Simulation summary

Calculations on Te replacing P (Te(P)) (4-fold site) in lithium monophosphide (LiP) [#14] (substituted fraction x = 1/32) with PBEsol yield a substitutional energy of 1.24 eV.